DFT results

LDA gives barium-doped ZrO2, antipolar orthorhombic phase (Pbca), 3.12% of cation sites doped, 1.56% of oxygen sites vacant as compensation (+2% biaxial strain relative to the polar phase's (001) plane, lowest-energy orientation for this phase, one Zr31BaO63 SQS cell) (remark: not checked against measurements) a shortest edge of the pseudocubic cell of 4.916 Å, a middle edge of the pseudocubic cell of 5.117 Å and a longest edge of the pseudocubic cell of 5.337 Å.

PBEsol gives tetragonal (P42/nmc) HfO2 with Y on 12.5% of the cation sites, Ge on 6.25% of the cation sites and compensating vacancies on 3.12% of the O sites (stress-free, one quasi-random Hf26Y4Ge2O62 cell) (remark: the same calculation in r2SCAN+rVV10 missed its lab check; the tetragonal cell is distorted, and is tetragonal only on average) an energy relative to the polar Pca21 phase of -32.0 meV per formula unit.

r²SCAN gives a Zn atom (bonded to 4 O; 3.37 Å from the defect) at interstitial H (charge -1; as H on metal; nearest metals Zn at 1.6 Å, In at 2.1 Å, Zn at 2.6 Å, Zn at 3.2 Å and Zn at 3.2 Å) in amorphous In-Zn-O with In:Zn = 1:5 (remark: not checked against measurements; a learned potential made the glass; usually not the lowest form at this charge; without the cell's charged background, about 0.2 eV higher per unit of positive charge; with the core hole its sign may differ) an initial-state Zn 1s binding-energy shift (relative to its element's mean in the defect-free film) of 0.20 eV and an initial-state Zn 1s binding-energy shift (relative to the same atom without the defect) of -0.23 eV.

r2SCAN-D4/SMD//B3LYP-D4 with no outer waters gives the conversion of aqueous [Cd(HO2)(H2O)5]⁺ and HO2⁻ into dissolved [Cd(HO2)2(H2O)4] plus H2O (ligand, in any protonation state: peroxide) (remark: the same calculation in ωB97M-V/SMD missed its lab check; the method's mean absolute error on like measurements is 8.8 log units; a structure keeps a stray imaginary mode) a log10 of the binding constant at 25 °C of 8.2.

rev-vdW-DF2 with HSE06 band edges predicts that tin incorporated on the germanium sublattice (SnGe) in alpha-germanium(II) telluride (R3m, #160) (Δμ_i = 0 for all elements, relative to the elemental phases) (remark: not checked against measurements) has a formation energy with Fermi level in mid gap of -0.17 eV and a most stable charge with Fermi level in mid gap of 0.00 e.

r2SCAN+rVV10 gives Cl-covered Al(100) at a coverage of 6.3 Cl atoms/nm², starting from the clean surface (periodic surface cell, 1.27 nm² in area) (remark: a rebuilt layer, which a real surface needn't reach; from a provisional projection) a mean Cl-Al ICOHP (added Cl bonded to 1 Al) of -7.24 eV and a mean Cl-Al bond order ICOBI (added Cl bonded to 1 Al) of 0.93.

r2SCAN with semicore states predicts that a Ga atom (bonded to 5 O at 1.88 to 2.08 Å) in amorphous InGaZnO4 cooled from the melt at 3 K/ps (quenched structure 1, no defects) (remark: such values missed their lab check; a learned potential made the glass) has a quadrupole coupling C_Q of ⁷¹Ga of -9.3 MHz.

r2SCAN+rVV10//rev-vdW-DF2 gives cyclo[CCCHCHCH] adsorbed on Mo/Si-terminated tetragonal MoSi2(110) (remark: the same calculation in rev-vdW-DF2 missed its lab check) a formation energy (against CH4(g) and H2(g)) of 5.39 eV.

r2SCAN+rVV10 gives acetone adsorbed on clean Mo(110) (1.12 nm² of surface per supercell) (remark: the adsorbed molecule has a nearly broken bond) a shortest distance from the molecule's C to the surface's Mo of 2.17 Å, a shortest distance from the molecule's O to the surface's Mo of 2.14 Å, an elongation of the molecule's most stretched C-O bond on adsorption of 21 % and a net Bader charge of the adsorbed molecule of -0.93 e.

r²SCAN gives a Zn atom (bonded to 4 O; 2.29 Å from the defect) at interstitial H (charge +1; as a hydroxyl; nearest metals Zn at 2.3 Å, Zn at 2.4 Å, Zn at 2.5 Å, Zn at 2.6 Å and Zn at 2.7 Å) in amorphous In-Zn-O with In:Zn = 1:3 (remark: such values missed their lab check; a learned potential made the glass) a quadrupole coupling C_Q of ⁶⁷Zn of -23.5 MHz and a field-gradient asymmetry η of 0.49.

ωB97M-V//r2SCAN+rVV10 predicts that the reaction [C6H13S]* + HfCl4 → Cl* + [C6H13S]HfCl3 at a full inhibitor layer of hexanethiol (bound by HexSH + OH* → C6H13S* + H2O; 4.2 per nm²), less one molecule per cell, on amorphous HfO2 with 6.7 OH per nm² (1.19 nm² cell) (remark: not checked against measurements; a lower path may exist; from a constrained structure, not a true saddle; one patch of a glass that a learned potential made; the products lie above the transition state; the top may be a constrained point on the way into the layer) has a transition-state energy (relative to the separated reactants) of -0.72 eV.

HSE06 on r2SCAN+rVV10 geometries predicts that tetragonal P42/nmc HfO2 with Mg substituting 3.12% of the cation sites and charge-compensating vacancies on 1.56% of the O sites (+1% biaxial strain relative to the polar phase's (111) plane, lowest-energy orientation for this phase, one Hf31MgO63 SQS cell) (remark: the same calculation in r2SCAN+rVV10 missed its lab check; the tetragonal cell is distorted, and is tetragonal only on average) has an energy relative to the polar Pca21 film of 48.7 meV per formula unit.

dielectric-dependent range-separated hybrid r2SCAN predicts that an adatom of Pt on free-standing monolayer 2H-MoTe2 (remark: the defect holds the carrier little better than the perfect sheet does; the same atoms are lower as another defect; such values missed their lab check) has a transition level above valence band (0/-1) of 1.84 eV, a transition level below conduction band (0/-1) of 0.06 eV and a transition level relative to the vacuum level (0/-1) of -3.56 eV.

ωB97M-V/SMD//B3LYP-D4 predicts that aqueous-phase scission of the silicon–nitrogen bond in Si(NH2)3-N(CH3)SiH3 (a molecular model for SiCN) by the OH⁻ ion (1 M etchant, 3 more waters treated explicitly, associative channel) (remark: this method missed its lab check) has a Gibbs energy of the reactant complex relative to the separated reactants (25 °C) of 29.4 kJ/mol, a Gibbs energy of the first transition state relative to the separated reactants (Si-O forms, 25 °C) of 64.4 kJ/mol, a Gibbs energy of the first intermediate relative to the separated reactants (adduct, 25 °C) of 43.3 kJ/mol, a Gibbs energy of the second transition state relative to the separated reactants (H transfer, 25 °C) of 48.5 kJ/mol, a Gibbs energy of the second intermediate relative to the separated reactants (adduct, 25 °C) of 11.2 kJ/mol and a Gibbs energy of the third intermediate relative to the separated reactants (adduct, 25 °C) of 59.6 kJ/mol.

RPBE on r2SCAN geometries gives vacancy-mediated ruthenium diffusion in titanium diboride (TiB2) (P6/mmm, #191) (on the Ti sublattice, in a pair with one Ti vacancy) (remark: the same calculation in r2SCAN missed its lab check; may not be converged with the cell's size) an activation energy of diffusion at a fixed vacancy concentration of 4.75 eV.

rev-vdW-DF2 gives a layer of atomic O on the Ni/Si-terminated NiSi(111) surface (axes b < a < c, 10.4 O atoms/nm²) (remark: this method missed its lab check on pure metals; the layer reconstructs the surface, and other reconstructions may be lower) a mean adsorption energy per O atom (O taken from gaseous H2O minus H2, negative if exothermic) of -1.22 eV.